Computed values

r²SCAN+rVV10 gives perovskite BaTiO3 with 2 Nd for Ba and 1 Ba vacancy in 8 formula units (lowest arrangement found, stress-free, space group P4mm) (remark: not checked against measurements) an effective CN of Nd atoms of 10.4, a maximum Nd displacement from the ideal position of 0.26 Å, an average Ti bond length of 1.955 Å, a min. Ti bond length of 1.833 Å, an effective CN of Ti atoms of 5.6 and a maximum Ti displacement from the ideal position of 0.18 Å.

r²SCAN+rVV10 gives polar orthorhombic (Pca21) ZrO₂ with Nd on 6.25% of the cation sites and compensating vacancies on 1.56% of the O sites (Zr₃₀Nd₂O₆₃ SQS supercell, one configuration, matched to the polar phase's (001) plane at +2% biaxial strain, own lowest-energy orientation) an average effective coordination number of Nd of 6.5, an average bond length of Nd of 2.362 Å, an average effective coordination number of Zr of 6.5, an average bond length of Zr of 2.149 Å, an average effective coordination number of O of 3.3 and an average bond length of O of 2.155 Å.